First-principles data

Formula & System & Functional & Remark & Result \\
\hline
crystalline HfMoN$_2$/a-HfO$_2$ interface, with 4.5 O/nm² at the interface & - & r2SCAN & a learned potential made the glass; this method failed its lab check & metal gate effective work function 4.564 eV \\
1L-TiS$_3$/Sb(01$\bar{1}$2) interface & - & r2SCAN+rVV10 with HSE06 band edges & this method failed a lab check: a barrier's change between two contacts, against spectra & n-type barrier height 0.288 eV; p-type barrier height 0.827 eV \\
Y$_3$Si$_5$ on top of c-BN(110) & - & r2SCAN with HSE06 band edges & this method failed its lab check & n-type barrier height 2.66 eV; p-type barrier height 3.13 eV \\
ScSi(010)/Si(001), H interstitial at the interface & 1.69×10¹⁴/cm² & r2SCAN & an idealized interface; this method failed its lab check & ΔE (interstitial in Si bulk minus main interface site) 1.90 eV; ΔE (interface interstitial minus main interface site) 0.00 eV; energy of an interstitial in bulk ScSi relative to the main interface site -0.08 eV \\
Ni(001) in contact with CeO$_2$(111) & - & r2SCAN+rVV10 with HSE06 band edges & - & n-type barrier height 0.83 eV \\
Cr(110) in contact with TaSi$_2$(11$\bar{2}$1) & - & r2SCAN+rVV10 & this method failed its lab check & work of separation (WoS) 4.14 J/m2; interfacial work of adhesion (bounded above by 2γ of the metal) 4.14 J/m2; contact angle θ 71 degrees \\
rhombohedral MoS$_2$(0001) covered by tetragonal ZrO$_2$(101) & - & r2SCAN+rVV10 & - & work of interfacial separation 0.36 J/m2; shortest nearest-neighbour distance across the interface 2.92 angstrom; interfacial dipole shift 0.00 eV \\
amorphous SiO$_2$/predominantly crystalline HfO$_2$ with an oxide layer of 50% dysprosium and 50% lanthanum at 3.6×10¹⁴ cations/cm² & - & r2SCAN & a learned potential made the glass; this method failed its lab check & threshold voltage shift ΔV$_{th}$ -0.312 V; Δt (thickness added to the stack) 1.433 angstrom; ΔE per cation vs. crystalline oxide -0.435 eV \\
Cmcm ScGe(001) on Pm-3m YZn(100) & - & r2SCAN+rVV10 & - & work of interfacial separation 2.34 J/m2; shortest nearest-neighbour distance across the interface 2.43 angstrom; contact potential difference Φ(ScGe) − Φ(YZn) -0.59 eV \\
HfC on top of AlGaAs$_2$(001) & - & r2SCAN with HSE06 band edges & this method failed a lab check: a barrier's change between two contacts on one III–V crystal; this method failed a lab check: a barrier's change between two nitrides or other such compounds on Si or Ge & n-type barrier height 0.55 eV; p-type barrier height 1.19 eV \\
cubic ZnTe(100) covered by cubic NdSe(100) & - & r2SCAN+rVV10 & this method failed a lab check: work of separation & work of interfacial separation 0.96 J/m2 \\
cubic Nb(110)/monoclinic AlGa$_3$N$_4$(010) [wurtzite (11-20)] Schottky contact & - & r2SCAN+rVV10 with HSE06 band edges & this method failed a lab check: a barrier's change between two metals on one substrate & n-type barrier height 1.12 eV; p-type barrier height 2.61 eV \\
crystalline TaVC$_2$/a-ZrO$_2$ interface, with 4.5 O/nm² at the interface & - & r2SCAN & a learned potential made the glass & vacuum WF of the gate electrode with the dielectric removed 5.265 eV \\
cubic Au(110) covered by HfO$_2$(110) [Pca2$_1$] & - & r2SCAN+rVV10 & this method missed its lab check & ion-clamped dielectric constant of the film perpendicular to its plane 4.78 \\
Ti$_3$Pd$_5$ on top of CdZnTe$_2$(110) & - & r2SCAN with HSE06 band edges & this method failed its lab check & n-type barrier height 0.41 eV; p-type barrier height 1.07 eV \\
KTa$_{0.25}$Nb$_{0.75}$O$_3$–KNbO$_3$ heterointerface on NaTa$_{0.25}$Nb$_{0.75}$O$_3$(001) & - & a dielectric-dependent hybrid + SOC & - & ΔE$_v$ (KTa$_{0.25}$Nb$_{0.75}$O$_3$ relative to KNbO$_3$) -0.047 eV; theoretical band gap E$_g$ of KTa$_{0.25}$Nb$_{0.75}$O$_3$ 3.143 eV; theoretical band gap E$_g$ of KNbO$_3$ 2.996 eV \\